First-principles data

crystal	system	theory	remark	result
gaseous TaF2Cl2	name: dichlorodifluorotantalum	G0W0@ωB97X-D3(BJ)//ωB97X-D3(BJ)	not checked against measurements	E$_{B}$ of occupied level 7 (numbered from the HOMO, degenerate levels grouped) 14.5 eV; E$_{B}$ of occupied level 8 (numbered from the HOMO, degenerate levels grouped) 15.7 eV; E$_{B}$ of occupied level 9 (numbered from the HOMO, degenerate levels grouped) 16.0 eV; E$_{B}$ of occupied level 10 (numbered from the HOMO, degenerate levels grouped) 16.4 eV; E$_{B}$ of occupied level 11 (numbered from the HOMO, degenerate levels grouped) 16.5 eV; E$_{B}$ of occupied level 12 (numbered from the HOMO, degenerate levels grouped) 17.4 eV
gaseous CoEt(CO)4	name: tetracarbonyl(ethyl)cobalt	G0W0@ωB97X-D3(BJ)//ωB97X-D3(BJ)	not checked against measurements	E$_{B}$ of occupied level 7 (numbered from the HOMO, degenerate levels grouped) 14.5 eV; E$_{B}$ of occupied level 8 (numbered from the HOMO, degenerate levels grouped) 15.0 eV; E$_{B}$ of occupied level 9 (numbered from the HOMO, degenerate levels grouped) 15.2 eV; E$_{B}$ of occupied level 10 (numbered from the HOMO, degenerate levels grouped) 16.0 eV; E$_{B}$ of occupied level 11 (numbered from the HOMO, degenerate levels grouped) 16.3 eV; E$_{B}$ of occupied level 12 (numbered from the HOMO, degenerate levels grouped) 16.5 eV
gaseous WCl5(NMe3)	name: pentachloro(trimethylamine)tungsten	G0W0@ωB97X-D3(BJ)//ωB97X-D3(BJ)	not checked against measurements	E$_{B}$ of occupied level 7 (numbered from the HOMO, degenerate levels grouped) 12.2 eV; E$_{B}$ of occupied level 8 (numbered from the HOMO, degenerate levels grouped) 12.5 eV; E$_{B}$ of occupied level 9 (numbered from the HOMO, degenerate levels grouped) 12.8 eV; E$_{B}$ of occupied level 10 (numbered from the HOMO, degenerate levels grouped) 12.8 eV; E$_{B}$ of occupied level 11 (numbered from the HOMO, degenerate levels grouped) 13.1 eV; E$_{B}$ of occupied level 12 (numbered from the HOMO, degenerate levels grouped) 13.5 eV
gaseous CHFI2	name: fluorodiiodomethane	G0W0@ωB97X-D3(BJ)//ωB97X-D3(BJ)	-	E$_{B}$ of occupied level 7 (numbered from the HOMO, degenerate levels grouped) 16.9 eV; E$_{B}$ of occupied level 8 (numbered from the HOMO, degenerate levels grouped) 18.4 eV
gaseous GeH(OH)2	name: hydridodihydroxogermanium	G0W0@ωB97X-D3(BJ)//ωB97X-D3(BJ)	not checked against measurements	E$_{B}$ of occupied level 7 (numbered from the HOMO, degenerate levels grouped) 13.2 eV; E$_{B}$ of occupied level 8 (numbered from the HOMO, degenerate levels grouped) 13.7 eV; E$_{B}$ of occupied level 9 (numbered from the HOMO, degenerate levels grouped) 14.8 eV; E$_{B}$ of occupied level 10 (numbered from the HOMO, degenerate levels grouped) 15.3 eV; E$_{B}$ of occupied level 11 (numbered from the HOMO, degenerate levels grouped) 17.0 eV; E$_{B}$ of occupied level 12 (numbered from the HOMO, degenerate levels grouped) 18.9 eV
gaseous CoH2F	name: fluorodihydridocobalt	G0W0@ωB97X-D3(BJ)//ωB97X-D3(BJ)	not checked against measurements; a ground state's spin is unsure; a species has a lower, rearranged form	E$_{B}$ of occupied level 7 (numbered from the HOMO, degenerate levels grouped) 34.8 eV
gaseous MoOCl(OMe)	name: chloro(methoxo)oxomolybdenum	G0W0@ωB97X-D3(BJ)//ωB97X-D3(BJ)	not checked against measurements	E$_{B}$ of occupied level 7 (numbered from the HOMO, degenerate levels grouped) 12.5 eV; E$_{B}$ of occupied level 8 (numbered from the HOMO, degenerate levels grouped) 12.6 eV; E$_{B}$ of occupied level 9 (numbered from the HOMO, degenerate levels grouped) 12.6 eV; E$_{B}$ of occupied level 10 (numbered from the HOMO, degenerate levels grouped) 13.6 eV; E$_{B}$ of occupied level 11 (numbered from the HOMO, degenerate levels grouped) 14.1 eV; E$_{B}$ of occupied level 12 (numbered from the HOMO, degenerate levels grouped) 16.2 eV
gaseous SiHF2I	name: difluoroiodosilane	G0W0@ωB97X-D3(BJ)//ωB97X-D3(BJ)	-	E$_{B}$ of occupied level 7 (numbered from the HOMO, degenerate levels grouped) 17.5 eV; E$_{B}$ of occupied level 8 (numbered from the HOMO, degenerate levels grouped) 18.1 eV; E$_{B}$ of occupied level 9 (numbered from the HOMO, degenerate levels grouped) 19.9 eV
gaseous HfF(NH3)	name: amminefluorohafnium	G0W0@ωB97X-D3(BJ)//ωB97X-D3(BJ)	not checked against measurements	E$_{B}$ of occupied level 7 (numbered from the HOMO, degenerate levels grouped) 29.9 eV; E$_{B}$ of occupied level 8 (numbered from the HOMO, degenerate levels grouped) 33.8 eV; E$_{B}$ of occupied level 9 (numbered from the HOMO, degenerate levels grouped) 39.4 eV
gaseous HfCl3(O2CH)	name: trichloro(formato)hafnium	G0W0@ωB97X-D3(BJ)//ωB97X-D3(BJ)	not checked against measurements	E$_{B}$ of occupied level 7 (numbered from the HOMO, degenerate levels grouped) 13.4 eV; E$_{B}$ of occupied level 8 (numbered from the HOMO, degenerate levels grouped) 13.5 eV; E$_{B}$ of occupied level 9 (numbered from the HOMO, degenerate levels grouped) 14.3 eV; E$_{B}$ of occupied level 10 (numbered from the HOMO, degenerate levels grouped) 16.9 eV; E$_{B}$ of occupied level 11 (numbered from the HOMO, degenerate levels grouped) 17.8 eV; E$_{B}$ of occupied level 12 (numbered from the HOMO, degenerate levels grouped) 18.5 eV
gaseous HfCl2(NMe2)2	name: dichlorobis(dimethylamido)hafnium	G0W0@ωB97X-D3(BJ)//ωB97X-D3(BJ)	not checked against measurements	E$_{B}$ of occupied level 7 (numbered from the HOMO, degenerate levels grouped) 12.0 eV; E$_{B}$ of occupied level 8 (numbered from the HOMO, degenerate levels grouped) 12.3 eV; E$_{B}$ of occupied level 9 (numbered from the HOMO, degenerate levels grouped) 12.7 eV; E$_{B}$ of occupied level 10 (numbered from the HOMO, degenerate levels grouped) 13.5 eV; E$_{B}$ of occupied level 11 (numbered from the HOMO, degenerate levels grouped) 14.2 eV; E$_{B}$ of occupied level 12 (numbered from the HOMO, degenerate levels grouped) 15.5 eV
gaseous WO2(OH)2	name: dihydroxodioxotungsten	G0W0@ωB97X-D3(BJ)//ωB97X-D3(BJ)	not checked against measurements	E$_{B}$ of occupied level 7 (numbered from the HOMO, degenerate levels grouped) 14.8 eV; E$_{B}$ of occupied level 8 (numbered from the HOMO, degenerate levels grouped) 14.8 eV; E$_{B}$ of occupied level 9 (numbered from the HOMO, degenerate levels grouped) 18.5 eV; E$_{B}$ of occupied level 10 (numbered from the HOMO, degenerate levels grouped) 28.5 eV; E$_{B}$ of occupied level 11 (numbered from the HOMO, degenerate levels grouped) 31.9 eV
gaseous Ge(OH)(OtBu)	name: (tert-butoxo)(hydroxo)germanium	G0W0@ωB97X-D3(BJ)//ωB97X-D3(BJ)	-	E$_{B}$ of occupied level 7 (numbered from the HOMO, degenerate levels grouped) 13.4 eV; E$_{B}$ of occupied level 8 (numbered from the HOMO, degenerate levels grouped) 14.0 eV; E$_{B}$ of occupied level 9 (numbered from the HOMO, degenerate levels grouped) 14.3 eV; E$_{B}$ of occupied level 10 (numbered from the HOMO, degenerate levels grouped) 14.6 eV; E$_{B}$ of occupied level 11 (numbered from the HOMO, degenerate levels grouped) 15.7 eV; E$_{B}$ of occupied level 12 (numbered from the HOMO, degenerate levels grouped) 16.3 eV
gaseous SeH(NEtMe)	name: (ethylmethylamido)hydridoselenium	G0W0@ωB97X-D3(BJ)//ωB97X-D3(BJ)	-	E$_{B}$ of occupied level 7 (numbered from the HOMO, degenerate levels grouped) 13.8 eV; E$_{B}$ of occupied level 8 (numbered from the HOMO, degenerate levels grouped) 14.8 eV; E$_{B}$ of occupied level 9 (numbered from the HOMO, degenerate levels grouped) 15.5 eV; E$_{B}$ of occupied level 10 (numbered from the HOMO, degenerate levels grouped) 15.9 eV; E$_{B}$ of occupied level 11 (numbered from the HOMO, degenerate levels grouped) 16.2 eV; E$_{B}$ of occupied level 12 (numbered from the HOMO, degenerate levels grouped) 19.3 eV